YGaO3 (R-3c) was studied in SevenNet-0 (machine-learned potential), where its heat of formation equals -2.68 eV per atom.
Within PBEsol+D3, Ca2AgAu3Ge2S4Se4 (P2) (remark: doubtful: it includes the strain energy of another functional's geometry) is found to have a heat of formation of -0.60 eV per atom.
Within PBEsol, ordered Hf0.5Zr0.5Ag (P4mm) is found to have a heat of formation of -0.15 eV per atom.
Within PBEsol, Ga2GeO5 (Pnnm) is found to have a heat of formation of -1.84 eV per atom.
CsRb2TcO4 (I-42m) was studied in HSE06, where its heat of formation equals -1.58 eV per atom.
Within rMS-RPBEl, Ba3SrIn2Ga2O10 (P1) (remark: doubtful: it includes the strain energy of another functional's geometry) is found to have a heat of formation of -2.08 eV per atom.
Mg2PdGa3 (P63/mmc) was studied in PBEsol, where its heat of formation equals -0.40 eV per atom.
Within PBEsol, Hf2PbC (P63/mmc) is found to have a heat of formation of -0.71 eV per atom.
Au2CdSiSe4 (Pmn2_1) was studied in PET-OMat-S+D3(BJ) (machine-learned potential), where its heat of formation equals -0.22 eV per atom.
tetragonal CaTiO3 (I4/mcm) was studied in RPA@r2SCAN, where its heat of formation equals -3.36 eV per atom. When CaTiO3 (Pnma) is measured, the formation enthalpy is -1660.6 kJ/mol (298 K).
Within r2SCAN+D3(BJ), Mg2Cd3S3Te2 (R3m) is found to have a heat of formation of -0.94 eV per atom.
K2HgGeSe4 (I-42m) was studied in LDA (remark: doubtful: it includes the strain energy of another functional's geometry), where its heat of formation equals -0.68 eV per atom.
Within PBEsol, MoW2Ni3P3 (Amm2) is found to have a heat of formation of -0.53 eV per atom.
Within PET-OMat-S (machine-learned potential), Co3NiCu3 (I4mm) is found to have a heat of formation of 0.07 eV per atom.
ordered InSe0.25S1.75 (Cm) was studied in rVV10, where its heat of formation equals -0.50 eV per atom.
In3La2YGa3 (Amm2) was studied in PET-OMAD-S (machine-learned potential), where its heat of formation equals -0.57 eV per atom.
Hf2Au3 (I4/mmm) was studied in PET-OMat-S (machine-learned potential), where its heat of formation equals -0.53 eV per atom.
CdZnPb2As4 (I-4) was studied in PBEsol, where its heat of formation equals 0.05 eV per atom.
Within vdW-DF3-opt1, Zn2HgBiI3 (Pm) (remark: doubtful: it includes the strain energy of another functional's geometry) is found to have a heat of formation of -0.43 eV per atom.
MnAl3 (P4_2/mnm) was studied in MACE-MPA-0 (machine-learned potential), where its heat of formation equals -0.23 eV per atom. As measured, MnAl3 (phase not stated) has a formation enthalpy of -15.3 kcal/mol, or -0.166 eV/atom (298 K).
CoMoP2 (P63/mmc) was studied in PET-OMat-S (machine-learned potential), where its heat of formation equals -0.62 eV per atom.
Within PBEsol, KCN6O2 (P-1) is found to have a heat of formation of -0.12 eV per atom.
ordered BiSe0.75S1.25 (Cm) was studied in rev-vdW-DF2, where its heat of formation equals -0.37 eV per atom.
Within optB86b-vdW, FeIr3Rh12 (P4/mmm) (remark: doubtful: it includes the strain energy of another functional's geometry) is found to have a heat of formation of -0.02 eV per atom.
Within PBEsol, Mg2Cd8S6Te3Se (Pm) is found to have a heat of formation of -0.61 eV per atom.
HfZr5FeAs2 (Amm2) was studied in PET-OMat-S (machine-learned potential), where its heat of formation equals -0.67 eV per atom.
Mg2PtAg3O6 (C2/m) was studied in r2SCAN, where its heat of formation equals -1.29 eV per atom.
Within rMS-RPBEl, PrGeSi (Imma) (remark: doubtful: it includes the strain energy of another functional's geometry) is found to have a heat of formation of -0.69 eV per atom.
Within MACE-MPA-0 (machine-learned potential), Zr2TiSnO8 (Pmma) is found to have a heat of formation of -2.96 eV per atom.
Within BEEF-vdW, BaSr4Ca (P4/mmm) (remark: doubtful: it includes the strain energy of another functional's geometry) is found to have a heat of formation of 0.01 eV per atom.
Ti2NbPd8 (C2/m) was studied in PBEsol, where its heat of formation equals -0.56 eV per atom.
A 2D slab of NiTeS (P3m1) (1 layer) was studied in r2SCAN (remark: doubtful: it includes the strain energy of another functional's geometry), where its heat of formation equals -0.17 eV per atom.